{"formula": "CoNi4Pd", "sg": "Cmmm", "case": "+0.75% biaxial strain in the (001) plane", "xc": "PBEsol+DMFT", "largest lasting moment of a d shell in the paramagnet [μB]": 1.663, "largest instantaneous moment of a d shell [μB]": 1.894}
{"formula": "Zr3RhAl3Sn2", "sg": "P-62m", "xc": "PBEsol+DMFT", "largest lasting moment of a d shell in the paramagnet [μB]": 0.094, "largest instantaneous moment of a d shell [μB]": 1.168, "mass enhancement of the quasiparticles": 1.018}
{"formula": "chi-Co3W", "case": "-2% biaxial strain in the (0001) plane", "xc": "PBEsol+DMFT", "largest lasting moment of a d shell in the paramagnet [μB]": 0.227, "largest instantaneous moment of a d shell [μB]": 1.450, "mass enhancement of the quasiparticles": 1.495}
{"formula": "Ge2RuNbO6", "sg": "R3", "xc": "PBEsol+DMFT", "largest lasting moment of a d shell in the paramagnet [μB]": 0.240, "largest instantaneous moment of a d shell [μB]": 1.355, "mass enhancement of the quasiparticles": 1.178}
{"formula": "ordered Ta0.5Nb0.5C", "sg": "I4_1/amd", "xc": "PBEsol+DMFT", "largest lasting moment of a d shell in the paramagnet [μB]": 0.076, "largest instantaneous moment of a d shell [μB]": 1.654, "mass enhancement of the quasiparticles": 1.035}
{"formula": "Na4Ni3Pd3", "sg": "Cm", "xc": "PBEsol+DMFT", "largest lasting moment of a d shell in the paramagnet [μB]": 0.949, "largest instantaneous moment of a d shell [μB]": 1.045}
{"formula": "CoMo3", "sg": "Immm", "case": "+1% uniaxial strain along [001], other dimensions held", "xc": "PBEsol+DMFT", "largest lasting moment of a d shell in the paramagnet [μB]": 0.901, "largest instantaneous moment of a d shell [μB]": 1.764, "mass enhancement of the quasiparticles": 2.022}
{"formula": "MgFe2O3", "sg": "C2/m", "case": "at 4.5 GPa", "xc": "PBEsol+DMFT", "remark": "not the ground state", "largest lasting moment of a d shell in the paramagnet [μB]": 3.843, "largest instantaneous moment of a d shell [μB]": 3.863}
{"formula": "Mg2O4Ti", "sg": "P-3m1", "xc": "PBEsol+DMFT", "largest lasting moment of a d shell in the paramagnet [μB]": 0.000, "largest instantaneous moment of a d shell [μB]": 1.223}
{"formula": "AsTi", "sg": "P-6m2", "case": "-3% biaxial strain in the (0001) plane", "xc": "PBEsol+DMFT", "largest lasting moment of a d shell in the paramagnet [μB]": 0.299, "largest instantaneous moment of a d shell [μB]": 1.630, "mass enhancement of the quasiparticles": 1.256}
{"formula": "In3NbS4", "sg": "I-43m", "xc": "PBEsol+DMFT", "largest lasting moment of a d shell in the paramagnet [μB]": 0.000, "largest instantaneous moment of a d shell [μB]": 1.661}
{"formula": "NiPtSi4", "sg": "P4/mmm", "xc": "PBEsol+DMFT", "largest lasting moment of a d shell in the paramagnet [μB]": 0.038, "largest instantaneous moment of a d shell [μB]": 0.980, "mass enhancement of the quasiparticles": 1.030}